First-principles data

Ca3Mg2O2N2 (R-3m) by G0W0 from r2SCAN → computed minimum direct band gap (G0W0+SOC) 4.55 eV, computed direct QP gap minus fundamental QP gap (G_0W_0, SOC included) 0.00 eV
NaNbO2 (P6_3/mmc) by G0W0 from r2SCAN (with r2SCAN's spin-orbit coupling added) → computed minimum direct band gap (G0W0+SOC) 2.39 eV, computed direct QP gap minus fundamental QP gap (G_0W_0, SOC included) 0.07 eV
BeAl2C2 (I-42d) by G0W0 from r2SCAN → computed minimum direct band gap (G0W0+SOC) 1.70 eV, computed direct QP gap minus fundamental QP gap (G_0W_0, SOC included) 0.00 eV
ZrAuTl (F-43m) by G0W0 from r2SCAN (with r2SCAN's spin-orbit coupling added) → computed minimum direct band gap (G0W0+SOC) 0.88 eV, computed direct QP gap minus fundamental QP gap (G_0W_0, SOC included) 0.51 eV
B2P2O7F2 (R-3) by G0W0 from r2SCAN → computed minimum direct band gap (G0W0+SOC) 11.35 eV, computed direct QP gap minus fundamental QP gap (G_0W_0, SOC included) 0.00 eV
Sr3Au2Al2O5 (I2_13) by G0W0 from r2SCAN (with r2SCAN's spin-orbit coupling added) → computed minimum direct band gap (G0W0+SOC) 2.95 eV, computed direct QP gap minus fundamental QP gap (G_0W_0, SOC included) 0.08 eV
Be2(BO3)F (R32) by G0W0 from r2SCAN → computed minimum direct band gap (G0W0+SOC) 10.13 eV, computed direct QP gap minus fundamental QP gap (G_0W_0, SOC included) 0.03 eV
Ca3YAlGeTe2O14 (C2/m) by G0W0 from r2SCAN (with r2SCAN's spin-orbit coupling added) → computed minimum direct band gap (G0W0+SOC) 4.78 eV, computed direct QP gap minus fundamental QP gap (G_0W_0, SOC included) 0.36 eV
Sr8BiSb3Se2 (C2) by G0W0 from r2SCAN (with r2SCAN's spin-orbit coupling added) → computed minimum direct band gap (G0W0+SOC) 1.84 eV, computed direct QP gap minus fundamental QP gap (G_0W_0, SOC included) 0.00 eV
BaSn3S4 (R3) by G0W0 from r2SCAN (with r2SCAN's spin-orbit coupling added) → computed minimum direct band gap (G0W0+SOC) 2.50 eV, computed direct QP gap minus fundamental QP gap (G_0W_0, SOC included) 0.15 eV
AgScSe2 (R3m) by G0W0 from r2SCAN (with r2SCAN's spin-orbit coupling added) → computed minimum direct band gap (G0W0+SOC) 2.59 eV, computed direct QP gap minus fundamental QP gap (G_0W_0, SOC included) 0.69 eV
Cs3InBi2 (Ibam) by G0W0 from r2SCAN (with r2SCAN's spin-orbit coupling added) → computed minimum direct band gap (G0W0+SOC) 0.66 eV, computed direct QP gap minus fundamental QP gap (G_0W_0, SOC included) 0.08 eV
tetragonal ZrOS (P4/nmm) by G0W0 from r2SCAN (with r2SCAN's spin-orbit coupling added) → computed minimum direct band gap (G0W0+SOC) 1.80 eV, computed direct QP gap minus fundamental QP gap (G_0W_0, SOC included) 0.00 eV
Sr2SiB2O7 (P-421m) by G0W0 from r2SCAN (with r2SCAN's spin-orbit coupling added) → computed minimum direct band gap (G0W0+SOC) 8.37 eV, computed direct QP gap minus fundamental QP gap (G_0W_0, SOC included) 0.15 eV
YIn2N3 (Cmc2_1) by G0W0 from r2SCAN (with r2SCAN's spin-orbit coupling added) → computed minimum direct band gap (G0W0+SOC) 2.26 eV, computed direct QP gap minus fundamental QP gap (G_0W_0, SOC included) 0.03 eV
BaTa2O6 (P4/mmm) by G0W0 from r2SCAN (with r2SCAN's spin-orbit coupling added) → computed minimum direct band gap (G0W0+SOC) 4.22 eV, computed direct QP gap minus fundamental QP gap (G_0W_0, SOC included) 0.34 eV
InAs (P42/mnm) by G0W0 from r2SCAN (with r2SCAN's spin-orbit coupling added) → computed minimum direct band gap (G0W0+SOC) 0.37 eV, computed direct QP gap minus fundamental QP gap (G_0W_0, SOC included) 0.00 eV
Na2Li2SrBi2 (R-3m) by G0W0 from r2SCAN (with r2SCAN's spin-orbit coupling added) → computed minimum direct band gap (G0W0+SOC) 0.77 eV, computed direct QP gap minus fundamental QP gap (G_0W_0, SOC included) 0.00 eV
ZnBeTe2 (Pna2_1) by G0W0 from r2SCAN (with r2SCAN's spin-orbit coupling added) → computed minimum direct band gap (G0W0+SOC) 2.94 eV, computed direct QP gap minus fundamental QP gap (G_0W_0, SOC included) 0.00 eV
6H-SiC (P63mc) by G0W0 from r2SCAN → computed minimum direct band gap (G0W0+SOC) 4.46 eV, computed direct QP gap minus fundamental QP gap (G_0W_0, SOC included) 1.21 eV
ZrPtGe (P6_3mc) by G0W0 from r2SCAN (with r2SCAN's spin-orbit coupling added) → computed minimum direct band gap (G0W0+SOC) 0.62 eV, computed direct QP gap minus fundamental QP gap (G_0W_0, SOC included) 0.21 eV
ZnBe2Se2S (Imm2) by G0W0 from r2SCAN (with r2SCAN's spin-orbit coupling added) → computed minimum direct band gap (G0W0+SOC) 4.77 eV, computed direct QP gap minus fundamental QP gap (G_0W_0, SOC included) 0.52 eV
ZnGa2GeN4 (Cmc21) by G0W0 from r2SCAN (with r2SCAN's spin-orbit coupling added) → computed minimum direct band gap (G0W0+SOC) 3.11 eV, computed direct QP gap minus fundamental QP gap (G_0W_0, SOC included) 0.00 eV
In7As5S3 (Cm) by G0W0 from r2SCAN (with r2SCAN's spin-orbit coupling added) → computed minimum direct band gap (G0W0+SOC) 1.00 eV, computed direct QP gap minus fundamental QP gap (G_0W_0, SOC included) 0.04 eV
ordered In0.75Al0.25P (P-43m) by G0W0 from r2SCAN (with r2SCAN's spin-orbit coupling added) → computed minimum direct band gap (G0W0+SOC) 2.10 eV, computed direct QP gap minus fundamental QP gap (G_0W_0, SOC included) 0.00 eV
Li2TaNbO6 (R3) by G0W0 from r2SCAN (with r2SCAN's spin-orbit coupling added) → computed minimum direct band gap (G0W0+SOC) 5.57 eV, computed direct QP gap minus fundamental QP gap (G_0W_0, SOC included) 0.07 eV
PbHf3O8 (P2) by G0W0 from r2SCAN (with r2SCAN's spin-orbit coupling added) → computed minimum direct band gap (G0W0+SOC) 4.45 eV, computed direct QP gap minus fundamental QP gap (G_0W_0, SOC included) 0.04 eV
θ-Al2O3 (C2/m) by G0W0 from r2SCAN → computed minimum direct band gap (G0W0+SOC) 8.44 eV, computed direct QP gap minus fundamental QP gap (G_0W_0, SOC included) 0.37 eV
In3AsS3 (Cm) by G0W0 from r2SCAN (with r2SCAN's spin-orbit coupling added) → computed minimum direct band gap (G0W0+SOC) 1.57 eV, computed direct QP gap minus fundamental QP gap (G_0W_0, SOC included) 0.06 eV
MgZn2O3 (P63mc) by G0W0 from r2SCAN (with r2SCAN's spin-orbit coupling added) → computed minimum direct band gap (G0W0+SOC) 3.71 eV, computed direct QP gap minus fundamental QP gap (G_0W_0, SOC included) 0.00 eV
SrPbSeS (P4/mmm) by G0W0 from r2SCAN (with r2SCAN's spin-orbit coupling added) → computed minimum direct band gap (G0W0+SOC) 0.78 eV, computed direct QP gap minus fundamental QP gap (G_0W_0, SOC included) 0.00 eV
α-LiAlO2 by G0W0 from r2SCAN → computed minimum direct band gap (G0W0+SOC) 10.24 eV, computed direct QP gap minus fundamental QP gap (G_0W_0, SOC included) 0.11 eV